{"compound": "CH3CH(CH3)CH3(ads) → CH3CH(CH2)CH3(ads) + H(ads) on Al3Sc(111) with mixed Al/Sc termination", "method": "r2SCAN+rVV10//rev-vdW-DF2", "remark": "the same calculation in rev-vdW-DF2 missed its lab check", "activation barrier from the adsorbed reactant [eV]": 1.36, "energy of the transition state relative to the gas-phase reactant [eV]": 0.93}